DFT results

* fourth transition state in the aqueous cleavage of the Si-O bond of Si(OSiH3)F2-OSiH3 (a cluster model of SiO2) by water (helped by acetic acid), 3 further explicit waters, etchant at 1 mol/L, associative path; at this point: Si-O breaks: B3LYP-D4/C-PCM silicon–oxygen separation along the bond to the leaving group 2.304 Å, magnitude of the imaginary vibrational frequency 138 1/cm
* the second transition state in the aqueous cleavage of the Si-O bond of Si(OH)2F-OSiH3 (a cluster model of SiO2) by water (helped by ethylenediamine), 3 further explicit waters, etchant at 1 mol/L, associative path; at this point: Si-O breaks: B3LYP-D4/C-PCM silicon–oxygen separation along the bond to the leaving group 2.335 Å, magnitude of the imaginary vibrational frequency 129 1/cm
* second transition state in the aqueous cleavage of the Si-O bond of Si(OH)3-OSiH3 (a cluster model of SiO2) by HF2⁻ with NH4⁺, 3 further explicit waters, etchant at 1 mol/L, its parts already together, associative path; at this point: H transfer: B3LYP-D4/C-PCM silicon–oxygen separation along the bond to the leaving group 1.865 Å, magnitude of the imaginary vibrational frequency 72 1/cm
* the first transition state in the aqueous cleavage of the Si-O bond of Si(OSiH3)(OH)2-OSiH3 (a cluster model of SiO2) by water (helped by NH4⁺), 3 further explicit waters, etchant at 1 mol/L, associative path; at this point: Si-O forms: B3LYP-D4/C-PCM silicon–oxygen separation along the bond to the leaving group 1.688 Å, magnitude of the imaginary vibrational frequency 115 1/cm, forming Si–O bond distance 2.288 Å, forming bond–leaving group bond angle 179 degrees
* the third transition state in the aqueous cleavage of the Si-O bond of SiF3-OSi(OH)3 (a cluster model of SiO2) by HF with H3O⁺, 3 further explicit waters, etchant at 1 mol/L, its parts already together, associative path; at this point: H transfer: B3LYP-D4/C-PCM silicon–oxygen separation along the bond to the leaving group 1.855 Å, magnitude of the imaginary vibrational frequency 504 1/cm
* second transition state in the aqueous cleavage of the Si-O bond of Si(OH)3-OSi(OH)3 (a cluster model of SiO2) by water (helped by ethylenediamine), 3 further explicit waters, etchant at 1 mol/L, associative path; at this point: Si-O breaks: B3LYP-D4/C-PCM silicon–oxygen separation along the bond to the leaving group 2.207 Å, magnitude of the imaginary vibrational frequency 150 1/cm
* first transition state in the aqueous cleavage of the Si-O bond of SiH3-OH by H3PO4, 3 further explicit waters, etchant at 1 mol/L, associative path; at this point: Si-O forms and 2 H transfers: B3LYP-D4/C-PCM silicon–oxygen separation along the bond to the leaving group 1.793 Å, magnitude of the imaginary vibrational frequency 407 1/cm, forming Si–O bond distance 2.050 Å, forming bond–leaving group bond angle 174 degrees
* reactant complex of the gas-phase reaction Si(OCH3)3(CH2CH2CH3) + Si(O)(OSiH3)2 → Si(OCH3)(OSiH3)2(OSi(OCH3)2(CH2CH2CH3)), singlet; second reactant: a molecular model of a silanone, which is an Si=O; surface modeled: silica: ωB97X-D3(BJ) d(Si–O) for the bond broken by the reaction 1.76 Å, Si-O Mayer bond order (bond broken by the reaction) 0.75, Si–O distance for the shorter bond formed in the reaction 1.79 Å, Si-O Mayer index, shorter of the reaction's new bonds 0.65, internuclear distance R(Si–O) for the longer bond formed on going from reactants to products 2.90 Å, Mayer bond order (MBO) of the longer Si–O bond made in the reaction 0.09
* intermediate formed during Si–O scission of Si(OH)3-OSiF3 (SiO2 model cluster) by HF2⁻ in water, 3 further explicit waters, etchant at 1 mol/L, associative path; at this point: adduct: B3LYP-D4/C-PCM silicon–oxygen separation along the bond to the leaving group 1.764 Å, length of the new Si-F bond 1.735 Å, angle between the newly bound group and the leaving group at the reaction center 179 degrees
* the second transition state in the aqueous cleavage of the Si-O bond of Si(OH)F2-OSiH3 (a cluster model of SiO2) by HF2⁻ with NH4⁺, 3 further explicit waters, etchant at 1 mol/L, its parts already together, associative path; at this point: Si-F forms and 3 H transfers: B3LYP-D4/C-PCM silicon–oxygen separation along the bond to the leaving group 1.702 Å, magnitude of the imaginary vibrational frequency 136 1/cm, forming Si–F bond distance 2.234 Å, forming bond–leaving group bond angle 177 degrees
* the second intermediate in the aqueous cleavage of the Si-O bond of Si(OSiH3)2(CH3)-OSiH3 (a cluster model of a low-k organosilicate) by HF with acetic acid, 3 further explicit waters, etchant at 1 mol/L, its parts already together, associative path; at this point: adduct: B3LYP-D4/C-PCM silicon–oxygen separation along the bond to the leaving group 2.013 Å, length of the new Si-F bond 1.739 Å, angle between the newly bound group and the leaving group at the reaction center 174 degrees
* Si(OH)3-OTi(OH)3 in water, starting structure, before any attack on the bond at the dash: B3LYP-D4/C-PCM silicon–oxygen separation along the bond to the leaving group 1.634 Å
* the third transition state in the aqueous cleavage of the Si-O bond of Si(OSiH3)3-OSiH3 (a cluster model of SiO2) by acid hydrolysis with H3O⁺, 3 further explicit waters, etchant at 1 mol/L, associative path; at this point: Si-O breaks: B3LYP-D4/C-PCM silicon–oxygen separation along the bond to the leaving group 2.256 Å, magnitude of the imaginary vibrational frequency 97 1/cm
* the second intermediate in the aqueous cleavage of the Si-O bond of Si(OSiH3)2(CH3)-OSiH3 (a cluster model of a low-k organosilicate) by water, 3 further explicit waters, in pure water, associative path; at this point: adduct: B3LYP-D4/C-PCM silicon–oxygen separation along the bond to the leaving group 1.777 Å
* the second intermediate in the aqueous cleavage of the Si-O bond of Si(NH2)2(OH)-OSiH3 (a cluster model of silicon oxynitride) by HF2⁻, 3 further explicit waters, etchant at 1 mol/L, associative path; at this point: adduct: B3LYP-D4/C-PCM silicon–oxygen separation along the bond to the leaving group 1.740 Å, length of the new Si-F bond 1.710 Å, angle between the newly bound group and the leaving group at the reaction center 172 degrees
* third saddle point along the reaction coordinate for Si–O cleavage by HF2⁻ in water (SiO2 modeled as a Si(OH)2F-OSi(OH)3 cluster), 3 further explicit waters, etchant at 1 mol/L, associative path; at this point: Si-O breaks: B3LYP-D4/C-PCM silicon–oxygen separation along the bond to the leaving group 2.271 Å, magnitude of the imaginary vibrational frequency 99 1/cm
* first TS of the aqueous Si(OH)3-OSi(OH)3 + HCl reaction (Si-O bond breaking, cluster model of SiO2), 3 further explicit waters, etchant at 1 mol/L, its parts already together, associative path; at this point: Si-Cl forms and 2 H transfers: B3LYP-D4/C-PCM silicon–oxygen separation along the bond to the leaving group 1.793 Å, magnitude of the imaginary vibrational frequency 308 1/cm, forming Si–Cl bond distance 2.424 Å, forming bond–leaving group bond angle 179 degrees
* intermediate formed during Si–O scission of Si(OH)2F-OSi(OH)3 (SiO2 model cluster) by OH⁻ in water, 1 further explicit water, etchant at 1 mol/L, associative path; at this point: adduct: B3LYP-D4/C-PCM silicon–oxygen separation along the bond to the leaving group 1.741 Å
* gas-phase formation of SiHCl2OCHO and H2 from SiH2Cl2 and HCOOH by protonolysis: ωB97X-D3(BJ) d(Si–O) of the new bond in the first product 1.67 Å, MBO of the newly formed Si–O bond in product 1 1.11, partial atomic charge (Hirshfeld) on Si in product 1 0.41 e, H–H bond distance (new bond, second product) 0.76 Å, Mayer bond order of the newly formed hydrogen–hydrogen bond in the second product 1.00
* the second transition state in the aqueous cleavage of the Si-O bond of Si(OH)F2-OSiH3 (a cluster model of SiO2) by HF with acetic acid, 3 further explicit waters, etchant at 1 mol/L, its parts already together, associative path; at this point: H transfer: B3LYP-D4/C-PCM silicon–oxygen separation along the bond to the leaving group 1.841 Å, magnitude of the imaginary vibrational frequency 560 1/cm
* intermediate in the aqueous cleavage of the Si-O bond of Si(OSiH3)(OH)2-OSiH3 (a cluster model of SiO2) by water (helped by ethylenediamine), 3 further explicit waters, etchant at 1 mol/L, associative path; at this point: adduct: B3LYP-D4/C-PCM silicon–oxygen separation along the bond to the leaving group 1.802 Å
* gaseous Si(OMe)3(OEt): PBE0-D3(BJ) Si-O bond length (central atom to ligand) 1.623 Å, central Si atomic charge from intrinsic atomic orbitals 1.82 e, atoms-in-molecules (AIM) charge of the central Si atom 3.27 e
* intermediate in the aqueous cleavage of the Si-O bond of Si(CH3)3-OSiH3 (a cluster model of a low-k organosilicate) by HF2⁻, 3 further explicit waters, etchant at 1 mol/L, associative path; at this point: adduct: B3LYP-D4/C-PCM silicon–oxygen separation along the bond to the leaving group 1.898 Å, length of the new Si-F bond 1.947 Å, angle between the newly bound group and the leaving group at the reaction center 178 degrees
* intermediate formed during Si–O scission of Si(OH)3-OSiH3 (SiO2 model cluster) by OH⁻ in water, no further explicit waters, etchant at 1 mol/L, associative path; at this point: adduct: B3LYP-D4/C-PCM silicon–oxygen separation along the bond to the leaving group 1.790 Å
* second intermediate in the aqueous cleavage of the Si-O bond of Si(OSiH3)2Cl-OSiH3 (a cluster model of SiO2) by water (helped by H3PO4), 3 further explicit waters, etchant at 1 mol/L, associative path; at this point: adduct: B3LYP-D4/C-PCM silicon–oxygen separation along the bond to the leaving group 1.741 Å
* first intermediate on the reaction profile for Si-O bond breaking in water with H3PO4 as the etchant (SiO2 represented by the Si(OH)3-OSi(OH)3 cluster), 3 further explicit waters, etchant at 1 mol/L, associative path; at this point: adduct: B3LYP-D4/C-PCM silicon–oxygen separation along the bond to the leaving group 1.670 Å
* the first intermediate in the aqueous cleavage of the Si-O bond of Si(OSiH3)(OH)2-OSiH3 (a cluster model of SiO2) by H3PO4 with H3O⁺, 3 further explicit waters, etchant at 1 mol/L, its parts already together, associative path; at this point: adduct: B3LYP-D4/C-PCM silicon–oxygen separation along the bond to the leaving group 1.676 Å
* first transition state in the aqueous cleavage of the Si-O bond of Si(OSiH3)(OH)F-OSiH3 (a cluster model of SiO2) by acid hydrolysis with H3O⁺, 3 further explicit waters, etchant at 1 mol/L, associative path; at this point: Si-O forms: B3LYP-D4/C-PCM silicon–oxygen separation along the bond to the leaving group 1.623 Å, magnitude of the imaginary vibrational frequency 117 1/cm, forming Si–O bond distance 2.264 Å, forming bond–leaving group bond angle 81 degrees
* second transition state in the aqueous cleavage of the Si-O bond of SiF2-O in the ring SiF2O(SiH2O) (a cluster model of strained SiO2) by acid hydrolysis with H3O⁺, 3 further explicit waters, etchant at 1 mol/L, associative path; at this point: Si-O breaks and 2 H transfers: B3LYP-D4/C-PCM silicon–oxygen separation along the bond to the leaving group 1.857 Å, magnitude of the imaginary vibrational frequency 236 1/cm
* the second intermediate in the aqueous cleavage of the Si-O bond of Si(NHSiH3)(OSiH3)(OH)-OSiH3 (a cluster model of silicon oxynitride) by HF2⁻, 3 further explicit waters, etchant at 1 mol/L, associative path; at this point: adduct: B3LYP-D4/C-PCM silicon–oxygen separation along the bond to the leaving group 1.897 Å, length of the new Si-F bond 1.714 Å, angle between the newly bound group and the leaving group at the reaction center 178 degrees
* INT2 for Si–O cleavage by H3PO4 in the SiO2 cluster model SiF3-OSi(OH)3 in aqueous solution, 3 further explicit waters, etchant at 1 mol/L, associative path; at this point: adduct: B3LYP-D4/C-PCM silicon–oxygen separation along the bond to the leaving group 1.711 Å
* the third transition state in the aqueous cleavage of the Si-O bond of Si(NH2)2(OH)-OSiH3 (a cluster model of silicon oxynitride) by HF2⁻, 3 further explicit waters, etchant at 1 mol/L, associative path; at this point: 2 H transfers: B3LYP-D4/C-PCM silicon–oxygen separation along the bond to the leaving group 1.738 Å, magnitude of the imaginary vibrational frequency 985 1/cm